Computed values

CoFCl (P21/m, No. 11) / LDA+U / magnetic moment per atom 1.00 Bohr magnetons per atom